Simulation summary

## hydroxylated α-Al2O3(0001), with 15.3 bridging OH per nm², band of the bend of OH bonded to two Al (the higher in wavenumber of 2 such; 2 modes per cell) at the reacting site before the step O-SiMe3* + TiCl4 → O-TiCl3* + SiMe3Cl (earlier: SiMe3(NMe2) binds at O-H and loses NMe2 as HNMe2), 1.4 nm² cell
rev-vdW-DF2 results
remark: not checked against measurements
infrared intensity I_⊥ (per cell, field perpendicular to the surface plane): 82 km/mol

## Q³ α-cristobalite SiO2(101) surface (4.9 SiOH nm⁻²), band of the Si-O stretch of OH bonded to Si (mixed with the motion of the slab's own bonds; bend of OH bonded to Si; the higher in wavenumber of 2 such; 5 modes per cell) at the reacting site before the step Sn-O-H* + HfCl4 → Sn-O-HfCl3* + HCl (earlier: SnCl4 binds at O-H and loses Cl as HCl, then H2O replaces the grafted group's Cl with OH, releasing HCl (three times)), slab model with a cell area of 1.6 nm²
rev-vdW-DF2 results
remark: not checked against measurements
infrared intensity I_⊥ (per cell, field perpendicular to the surface plane): 140 km/mol

## β-Si3N4(0001) with 6.0 NH2 and 6.0 NH per nm², band of the antisymmetric Si-N stretch of N bonded to Hf and two Si (one mode per cell) at the reacting site after the step N-HfCl2(NH2)* + NH3 → N-HfCl(NH2)2* + HCl (earlier: HfCl4 binds at N-H and loses Cl as HCl, then NH3 replaces the grafted group's Cl with NH2, releasing HCl), 1.5 nm² cell
DFT (PBEsol) results
remark: not checked against measurements; the product may have lower forms
infrared intensity I_⊥ (per cell, field perpendicular to the surface plane): 50 km/mol

## HfO2(-111) (monoclinic, hydroxylated, terminal OH 2.3/nm², bridging OH 2.3/nm²), band of the O-H stretch of hydrogen-bonded OH bonded to two Hf (the 2nd highest in wavenumber of 3 such; one mode per cell) at the reacting site after the step O-H* + TiCl4 → O-TiCl3* + HCl, slab model with a cell area of 1.3 nm²
DFT (PBEsol) results
remark: not checked against measurements; the product may have lower forms
infrared intensity I_⊥ (per cell, field perpendicular to the surface plane): 20 km/mol

## hydroxyl-covered monoclinic ZrO2(-111) with 4.5 bridged OH groups per nm², band of the Zr-O stretch of OH bonded to Hf and Zr (one mode per cell) at the reacting site after the step O-HfCl3* + H2O → O-HfCl2(OH)* + HCl (earlier: HfCl4 binds at O-H and loses Cl as HCl), slab model with a cell area of 1.3 nm²
rev-vdW-DF2 results
remark: not checked against measurements; the product may have lower forms; less sure, as it couples to atoms that were held
infrared intensity I_⊥ (per cell, field perpendicular to the surface plane): 7.7 km/mol

## bare Mo(110) surface, band of the antisymmetric deformation of CH3 bonded to three Mo (the higher in wavenumber of 2 such; one mode per cell) at the reacting site after the step NMe2* → NMe* + CH3* (earlier: NMe2 is adsorbed alone), slab model with a cell area of 1.1 nm²
rev-vdW-DF2 results
remark: not checked against measurements; the product may have lower forms
infrared intensity I_⊥ (per cell, field perpendicular to the surface plane): 0.0 km/mol

## otherwise H-covered Si(001)-2×1, band of the O-H stretch of OH bonded to Si (one mode per cell) at the reacting site after the step H2O(g) → OH* + H* (at the two atoms of one dimer (bare Si and bare Ge)), 2.4 nm² cell
rev-vdW-DF2 results
remark: not checked against measurements; the product may have lower forms
infrared intensity I_⊥ (per cell, field perpendicular to the surface plane): 5.6 km/mol

## bare Ir(111) surface, band of the antisymmetric deformation of CH3 bonded to Ir (mixed with the antisymmetric deformation of CH3 bonded to Pt; 2 modes per cell) at the reacting site after the step Pt(MeCp)Me3 → Pt(MeCp)Me2* + Me*, slab model with a cell area of 1.0 nm²
r2SCAN+rVV10 results
remark: not checked against measurements; other bonds also changed, which the equation doesn't show; the product may have lower forms
infrared intensity I_⊥ (per cell, field perpendicular to the surface plane): 1.1 km/mol

## amorphous InGaZnO4 surface with 6.9 OH groups per nm², band of the antisymmetric C-H stretch of CH3 bonded to Sn (6 modes per cell) at the reacting site before the step O-SnMe3* + H2O → O-SnMe2(OH)* + CH4 (earlier: SnMe4 binds at O-H and loses Me as CH4), slab model with a cell area of 1.2 nm²
r2SCAN+rVV10 results
remark: not checked against measurements; one small patch, and a learned potential made the glass
infrared intensity I_⊥ (per cell, field perpendicular to the surface plane): 9.3 km/mol

## bare W(110) surface, band of the C-C stretch of CH bonded to two C and W (the 2nd highest in wavenumber of 3 such; one mode per cell) at the reacting site after the step aniline → NHPh* + H* (aniline dissociates at a bond to H), slab model with a cell area of 1.1 nm²
rev-vdW-DF2 results
remark: not checked against measurements; the product may have lower forms
infrared intensity I_⊥ (per cell, field perpendicular to the surface plane): 0.1 km/mol

## bare Ru(0001) surface, band of the up-and-down vibration of H bonded to three Ru (mixed with the in-plane vibration of H bonded to three Ru; one mode per cell) at the reacting site after the step BH3 → BH2* + H*, slab model with a cell area of 1.0 nm²
rev-vdW-DF2 results
remark: not checked against measurements; the product may have lower forms
infrared intensity I_⊥ (per cell, field perpendicular to the surface plane): 0.0 km/mol

## hydroxylated hexagonal La2O3(0001) surface with 10.0 OH/nm², band of the bend of OH bonded to three La (mixed with the antisymmetric La-O stretch of O bonded to Hf and three La; skeletal bend at La bonded to eight O; the 4th highest in wavenumber of 4 such; one mode per cell) at the reacting site before the step O-H* + O-HfCl3* → (O)2HfCl2* + HCl (earlier: HfCl4 binds at O-H and loses Cl as HCl), slab model with a cell area of 1.2 nm²
r2SCAN+rVV10 results
remark: not checked against measurements; one of several forms of this termination; less sure, as it couples to atoms that were held
infrared intensity I_⊥ (per cell, field perpendicular to the surface plane): 0.1 km/mol

## Ge(100)-(2×1), with one SH and one H on each dimer, and every SH on the same side of the row, band of the rock of CH3 bonded to Si (the highest in wavenumber of 3 such; 3 modes per cell) at the reacting site after the step S-H* + SiMe3(NMe2) → S-SiMe3* + HNMe2, 1.3 nm² cell
DFT (PBEsol) results
remark: not checked against measurements; the product may have lower forms; rough, from few k-points
IR intensity per cell summed over both in-plane directions: 190 km/mol

## clean GaN(10-10) slab, band of the symmetric C-H stretch of CH3 bonded to Si (the higher in wavenumber of 2 such; 2 modes per cell) at the reacting site after the step SiMe3(NMe2) → SiMe3* + NMe2*, slab model with a cell area of 1.0 nm²
rev-vdW-DF2 results
remark: not checked against measurements; the product may have lower forms
infrared intensity I_⊥ (per cell, field perpendicular to the surface plane): 10 km/mol

## zincblende ZnS(110) surface with one H2S adsorbed per surface Zn atom and 1/3 of the molecules dissociated to SH + H, band of the wag of SH2 bonded to Zn (the highest in wavenumber of 3 such; one mode per cell) at the reacting site after the step S-H* + MoO2Cl2 → S-MoO2Cl* + HCl, slab model with a cell area of 1.2 nm²
DFT (PBEsol) results
remark: not checked against measurements; the product may have lower forms
infrared intensity I_⊥ (per cell, field perpendicular to the surface plane): 0.4 km/mol

## Ga2O3(010) (β phase, clean surface), band of the antisymmetric N-C stretch of CH3 bonded to N (mixed with the skeletal bend at Ga bonded to N and three O; one mode per cell) at the reacting site after the step SiMe3(NMe2) → SiMe3* + NMe2*, slab model with a cell area of 1.4 nm²
DFT (PBEsol) results
remark: not checked against measurements; the product may have lower forms
infrared intensity I_⊥ (per cell, field perpendicular to the surface plane): 0.0 km/mol

## bare Rh(111) surface, band of the skeletal bend at N bonded to two C and two Rh (mixed with the skeletal bend at Rh bonded to N and 9 Rh; the lower in wavenumber of 2 such; one mode per cell) at the reacting site before the step NMe2* + H* → HNMe2 (earlier: HNMe2 dissociates at a bond to H), slab model with a cell area of 1.0 nm²
r2SCAN+rVV10 results
remark: not checked against measurements
infrared intensity I_⊥ (per cell, field perpendicular to the surface plane): 0.0 km/mol

## clean AlN(10-10) slab, band of the symmetric C-H stretch of CH3 bonded to N (6 modes per cell) at the reacting site after the step Hf(NMe2)4 → Hf(NMe2)3* + NMe2*, slab model with a cell area of 0.9 nm²
DFT (PBEsol) results
remark: not checked against measurements; the product may have lower forms
infrared intensity I_⊥ (per cell, field perpendicular to the surface plane): 100 km/mol